First-principles data

rock salt CoO
functional: r2SCAN+rVV10
remark: not the ground state
electronic DOS in a window of about ±0.2 eV centered on the Fermi energy: 1.795 states/eV per atom
average Fermi velocity: 0.895 10⁵ m/s
spin polarization near EF: -99.25 %
largest on-site spin moment: 2.689 μ_B
measured: ordered moment 3.8 μB (NaCl type, for Co, extrapolated to 0 K)